{"compound": "HfVBr6", "space_group": "P-31m", "method": "optPBE-vdW", "magnetic moment per atom [μB per atom]": 0.00}
{"compound": "ZrNbSi2Sb2", "space_group": "P4mm", "method": "DFT (r2SCAN)", "lowest ω_opt(Γ) (< 0 if imaginary) [1/cm]": 110.5}
{"compound": "Ti2VAlN2", "space_group": "Imm2", "method": "DFT-LDA", "remark": "doubtful: the average over energy may be far from the value at the Fermi level itself, and can even change the other way", "density of electronic states g(E) within roughly 0.2 eV on either side of the Fermi level [states/eV per atom]": 0.638}
{"compound": "bismuth niobate", "space_group": "I41/a", "method": "DFT (PBEsol)", "remark": "doubtful: the cell is unstable against strain in DFT", "elastic modulus C11 [GPa]": 196.5, "elastic modulus C12 [GPa]": 136.0, "elastic modulus C13 [GPa]": 72.62, "elastic modulus C33 [GPa]": 163.2, "elastic modulus C44 [GPa]": 25.76}